{"formula": "α-AlF3(01-12) at its sixfold site", "case": "reaction Al* + 3 F* + 3 CH3SH(g) → Al vacancy + Al(SCH3)3(g) + 3 HF(g) at a top Al atom (originally bonded to 6 F), 1.92 nm² cell", "xc": "r2SCAN+rVV10", "remark": "this method missed its lab check on which materials etch", "overall reaction energy per atom removed [eV]": 8.03}
{"formula": "amorphous In-Ga-O with In:Ga = 1:2", "case": "Ga atom (bonded to 4 O at 1.82 to 1.98 Å), sample 7, generated by quenching, no defect introduced", "xc": "HSE06 on r2SCAN geometries", "remark": "such values missed their lab check; a learned potential made the glass", "quadrupole coupling C_Q of ⁷¹Ga [MHz]": -15.4}
{"formula": "Ge atom inserted into amorphous W2C", "case": "relaxed from the largest voids, site-averaged", "xc": "PBEsol on r2SCAN geometries", "remark": "the same calculation in r2SCAN missed its lab check; a learned potential made the glass; an estimate, as the glass settled further at some sites; single hops understate the barrier to diffusion", "solution energy at the easiest hop's saddle (against bulk Ge) [eV]": 3.16}
{"formula": "ordered Hf0.5Zr0.5O2", "sg": "Pc", "case": "Cr_Hf, polar orthorhombic phase, Hf and Zr in alternate (001) planes, charge +1, spin 1/2, about C1 symmetry, nucleus: Zr with 7 O at 2.03 to 2.30 Å, 3.33 Å from the atom with the most spin", "xc": "DD-PBE0 on HSE06 geometries", "remark": "hardly checked against measurements for such a metal; may be spin-contaminated; the isotropic part is numerically unsure by about 3 MHz; the isotropic part lacks core polarization", "isotropic ⁹¹Zr hyperfine coupling a [MHz]": -13.2}
{"formula": "gaseous SeH(hmds)", "case": "name: (bis(trimethylsilyl)amido)hydridoselenium", "xc": "binary-encounter-Bethe (BEB) theory on Hartree-Fock orbitals with an ωB97M-V threshold", "remark": "not checked against measurements", "total electron-impact ionization cross section at 10 eV [Å²]": 0.357, "total electron-impact ionization cross section at 12 eV [Å²]": 1.20, "total electron-impact ionization cross section at 15 eV [Å²]": 3.75, "total electron-impact ionization cross section at 20 eV [Å²]": 10.8, "total electron-impact ionization cross section at 30 eV [Å²]": 20.6, "total electron-impact ionization cross section at 50 eV [Å²]": 28.2}
{"formula": "O diffusion along the coincidence interface of Cu(111) with Ta-terminated trigonal Ta2N(0001)", "case": "13:9 supercell match, relative rotation 13.9°, with the strain (-1.2% and -1.2%) applied to Ta2N", "xc": "RPBE", "remark": "the same calculation in r2SCAN missed its lab check; an idealized interface", "migration barrier of the interstitial O (along [-101]) [eV]": 1.37, "migration barrier of the interstitial O (along [1-21]) [eV]": 1.37}
{"formula": "α-cristobalite SiO2(101) surface with 4.9 single silanol groups per nm²", "case": "band of the Si-O stretch of OH bonded to Si (mixed with the bend of OH bonded to Si; motion of the slab's own bonds; 8 modes per cell) at the reacting site before the step O-H* + SiPh(OMe)3 → O-SiPh(OMe)2* + MeOH, 1.6 nm² supercell", "xc": "r2SCAN+rVV10", "remark": "such values missed their lab check in r2SCAN+rVV10", "harmonic wavenumber (intensity-weighted mean) [cm-1]": 919, "harmonic wavenumber with D in place of H [cm-1]": 872}
{"formula": "cleavage of adsorbed SiHCl3 to adsorbed SiHCl2 plus adsorbed Cl on Ru/Si-terminated CsCl-type RuSi(110) precovered to 3.1 PF3 per nm²", "case": "0.97 nm² surface supercell", "xc": "optB88-vdW//rev-vdW-DF2", "remark": "the same calculation in rev-vdW-DF2 missed its lab check on clean surfaces' barriers; the path may rise further; only an estimate, as no saddle converged", "activation barrier from the adsorbed reactant [eV]": 0.58, "reverse activation barrier from the separately adsorbed products [eV]": 1.13, "energy of the transition state relative to the gas-phase reactant [eV]": -0.04}
{"formula": "bare (111) facet of bixbyite-structured Y2O3", "case": "reaction YCl3(THF)* + 3 H* (on O) → Y vacancy holding 3 H + YCl3(THF)(g) at a top Y atom (originally bonded to 5 O), surface unit cell of 1.94 nm²", "xc": "rev-vdW-DF2//r2SCAN+rVV10", "remark": "not checked against measurements; a state may be metastable", "desorption energy of the etch product [eV]": 5.96}
{"formula": "bare Rh(111)", "case": "reaction Me* → CH2* + H* (ligand's decomposition on a metal; following CH4 → Me* + H), 0.99 nm² cell", "xc": "rev-vdW-DF2//r2SCAN+rVV10", "remark": "its electronic state is in doubt; r2SCAN+rVV10's magnetism here may be an artefact", "activation barrier (from the start of the path) [eV]": 0.41, "reverse barrier [eV]": 0.52}
{"formula": "the gas-phase protolysis TiCl3F + HCl → TiCl4 + HF", "xc": "ωB97X-D3(BJ)", "Ti-Cl distance (new bond in the first product) [Å]": 2.16, "Ti-Cl Mayer bond order (new bond in the first product)": 1.20, "Hirshfeld charge on the Ti in the first product [e]": 0.42, "H-F distance (new bond in the second product) [Å]": 0.93, "H-F Mayer bond order (new bond in the second product)": 0.97}
{"formula": "Al/Ru-terminated RuAl(110) with adsorbed H2", "xc": "optB88-vdW//rev-vdW-DF2", "remark": "the same calculation in rev-vdW-DF2 missed its lab check on binding energies", "harmonic free energy of adsorption at 10 Pa (200 °C) [eV]": 0.25, "harmonic free energy of adsorption at 10 Pa (300 °C) [eV]": 0.44, "harmonic free energy of adsorption at 10 Pa (400 °C) [eV]": 0.63}